Crystal, System, Functional, Remark, Result
"hydroxylated α-cristobalite SiO2(101) (single silanols, 4.9 OH/nm²)", "C atom (in C6H19HfInN3O2; bonded to 3 H and N; 4.9 Å above the adsorbate-free surface's top heavy atom; one of 5 alike) of the adsorbed product of the step In-O-H* + Hf(NMe2)4 → In-O-Hf(NMe2)3* + HNMe2 (earlier: InMe3 binds at O-H and loses Me as CH4, then H2O replaces the grafted group's Me with OH, releasing CH4 (twice)), surface coverage 0.61 nm⁻²", r²SCAN ΔSCF on r²SCAN+rVV10 geometries, not checked against measurements; the product may have lower forms, core-level C 1s binding-energy shift (relative to C bonded to 3 H and N in gaseous Hf(NMe2)4) 0.84 eV; initial-state part of the C 1s shift (relative to C bonded to 3 H and N in gaseous Hf(NMe2)4) 1.31 eV; final-state (screening) part of the C 1s shift (relative to C bonded to 3 H and N in gaseous Hf(NMe2)4) -0.47 eV
"bare Si(100), with buckled dimers (p(2×2))", "C atom (in CH3Zn; bonded to 3 H and Zn) of reacted ZnMe2 (split into CH3Zn (on Si) and CH3 (on Si)), coverage 0.85 per nm²", HSE06 ΔSCF on r²SCAN+rVV10 geometries, not checked against measurements; other products may be lower, core-level C 1s binding-energy shift (relative to C bonded to 3 H and Zn in gaseous ZnMe2) -1.04 eV
"O-precovered Ru(0001) (0.25 ML, hcp sites, 2×2)", "C atom (bonded to H, O and C, and to Ru of the surface) of intact adsorbed benzaldehyde, surface coverage 0.99 nm⁻²", r²SCAN ΔSCF on r²SCAN+rVV10 geometries, not checked against measurements; a bond of the surface opens, "core-level C 1s binding-energy shift (relative to C bonded to H, O and C in gaseous benzaldehyde, after adding the adsorbate-free surface's work function) -2.65 eV; initial-state part of the C 1s shift (relative to C bonded to H, O and C in gaseous benzaldehyde, after adding the adsorbate-free surface's work function) 0.77 eV; final-state (screening) part of the C 1s shift (relative to C bonded to H, O and C in gaseous benzaldehyde, after adding the adsorbate-free surface's work function) -3.42 eV"
pristine Mo(110), "C atom (bonded to 3 H and N; 5.1 Å above the adsorbate-free surface's top heavy atom; one of 4 alike) of intact adsorbed Sn(NMe2)4, surface coverage 0.89 nm⁻²", r²SCAN ΔSCF on r²SCAN+rVV10 geometries, "not checked against measurements; at best metastable, as a reacted form is lower; the hole is probably overscreened in this small cell; a charge-transfer final state, so the main line may lie higher", "core-level C 1s binding-energy shift (relative to C bonded to 3 H and N in gaseous Sn(NMe2)4, after adding the adsorbate-free surface's work function) -0.69 eV; final-state (screening) part of the C 1s shift (relative to C bonded to 3 H and N in gaseous Sn(NMe2)4, after adding the adsorbate-free surface's work function) -1.50 eV"
bare RuAl(110), "C atom (bonded to 3 H and In) of intact adsorbed InMe3, coverage 1.00 per nm²", RPBE ΔSCF on r²SCAN+rVV10 geometries, "not checked against measurements; at best metastable, as a reacted form is lower", "core-level C 1s binding-energy shift (relative to C bonded to 3 H and In in gaseous InMe3, after adding the adsorbate-free surface's work function) -1.56 eV"